Compound, Space group, System, Method, Remark, Result, experiment
Ni2PCl, P-4m2, -0.8% (110) biaxial strain, PBE, -, average volume per atom 16 Å^3/atom, -
ordered AlSe0.5S0.5, P3m1, -, MACE-MPA-0+D3(BJ) (machine-learned potential), -, average volume per atom 24 Å^3/atom, -
Sn2Hf4C3Ge3, P3m1, -, LDA, -, ΔHf 0.3 eV atom⁻¹, -
CsCl-type TaMo, -, -, r2SCAN, "doubtful: the average over energy may be far from the value at the Fermi level itself, and can even change the other way", average DOS within approximately ±0.4 eV of the Fermi level 0.761 states/eV per atom, -
zeta′-Au5Sn, -, +1.5% (0001) biaxial strain, PET-OMat-S (machine-learned potential), -, E_strained − E_unstrained 1.944 meV/atom; average in-plane stress (tensile positive) 1.032 GPa, -
SbInP2, Cm, -, PBEsol, -, average volume per atom 24 Å^3/atom, -
α′-Ag3In, Pm-3m, +1% biaxial strain in the (110) plane, PBEsol, -, theoretical density 10.16 g/cm^3; average nearest-neighbor distance ⟨dNN⟩ 2.901 Å; distance from silver to the closest atom in its first coordination shell 2.901 Å; longest center-to-vertex distance in the Ag coordination polyhedron 2.955 Å; out-of-plane strain ε⊥ for the (110) orientation -0.853 %, -
HfZrGeTiO8, I-4, cell parameters taken from HfZrGeSiO8, PBEsol, -, calculated lowest direct bandgap 3.624 eV, -
TaSiGe2, P-4m2, -, r2SCAN, -, average DOS within approximately ±0.2 eV of the Fermi level 0.742 states/eV per atom; mean Fermi velocity ⟨vF⟩ 3.447 10⁵ m/s, -
NbW3S8, Pmm2, -, LDA, -, average DOS within approximately ±0.4 eV of the Fermi level 0.225 states/eV per atom, -
Y4PTe3, Pm-3m, -, PBEsol, -, calculated bandgap 0.0 eV, -
Li3VS4, P-43m, -, PET-OMat-S (machine-learned potential), -, average volume per atom 27 Å^3/atom, -
ZnO, -, -, PBEsol, -, unit cell dimension a 3.231 Å; unit-cell edge length c 5.216 Å; theoretical density 5.730 g/cm^3; average nearest-neighbor distance ⟨dNN⟩ 1.970 Å; distance from zinc to the closest atom in its first coordination shell 1.970 Å; longest center-to-vertex distance in the Zn coordination polyhedron 1.977 Å, "a = 3.25, c = 5.21 Å, density = 5.606 g/cm³ (zincite)"
MoSiC2, P63mc, "P3m1 chemical order, 50% hetero-pairs", PBEsol, doubtful: it includes the strain energy of another functional's geometry, energy relative to the P3m1 ordering with 25% unlike pairs 124.0 meV/atom, -
HfZn2Ge, P4/mmm, -, PBEsol, -, average DOS within approximately ±0.2 eV of the Fermi level 0.363 states/eV per atom; mean Fermi velocity ⟨vF⟩ 7.268 10⁵ m/s; arithmetic mean of the Voigt and Reuss shear moduli 59.89 GPa; VRH Young's modulus 153.3 GPa; elastic modulus C11 202.7 GPa; elastic modulus C12 87.56 GPa, -
spherocobaltite (CoCO3), -, -, PBE, without LO-TO splitting, highest-frequency Γ mode without LO–TO splitting 1336 cm^-1, -